{"formula": "Ge(100)-(2×1) with coadsorbed OH and H (one pair per dimer, all OH along one edge of the dimer row)", "case": "cell's unreacted Ge-H bonds (1, held in place) around the step O-H* + HfCl4 → O-HfCl3* + HCl, cell area 1.3 nm²", "xc": "PBEsol Born charges", "remark": "not checked against measurements; the product may have lower forms; rough, from few k-points", "summed infrared intensity of their stretches (after the step, field normal to the surface) [km/mol]": 13}
{"formula": "polar orthorhombic (Pca21) ZrO2 with Sc on 6.25% of the cation sites and Ta on 6.25% of the cation sites", "case": "stress-free, one quasi-random Zr28Sc2Ta2O64 cell, single domain, axis 1 the long one and 3 along the polarization as counted from fluorite", "xc": "GGA-PBEsol", "remark": "not checked against measurements", "elastic constant C11 [GPa]": 358, "elastic constant C22 [GPa]": 373, "elastic constant C33 [GPa]": 363, "elastic constant C23 [GPa]": 124, "elastic constant C13 [GPa]": 108, "elastic constant C12 [GPa]": 142}
{"formula": "a 6-atom Sn cluster on α-cristobalite SiO2(101) with 4.9 single silanols per nm²", "case": "lowest form found, unreacted with the surface", "xc": "GGA-PBEsol", "remark": "the same calculation in r2SCAN+rVV10 missed its lab check", "binding energy per atom against isolated adatoms (positive if bound) [eV]": 2.22, "energy to detach one atom as an isolated adatom [eV]": 3.12, "energy to split into adsorbed clusters of 4 and 2 atoms [eV]": 3.88, "energy to split into adsorbed clusters of 3 and 3 atoms [eV]": 4.79}
{"formula": "cyclo[CH₂CH₂CH₂CH₂CH₂CH₂CH₂CH₂]* → cyclo[CH₂CH₂CH₂CH₂CH₂CH₂CH₂CH]* + H* on Rh(211)", "xc": "harmonic transition-state theory on rev-vdW-DF2", "remark": "this method missed its lab check on barriers", "log10 of the forward rate constant in s⁻¹ (200 °C)": 9.1, "log10 of the forward rate constant in s⁻¹ (300 °C)": 9.7, "log10 of the forward rate constant in s⁻¹ (400 °C)": 10.2, "log10 of the backward rate constant in s⁻¹ (300 °C, per site at unit coverages)": 7.1, "log10 of the reaction probability per collision from the gas (300 °C)": 0.0}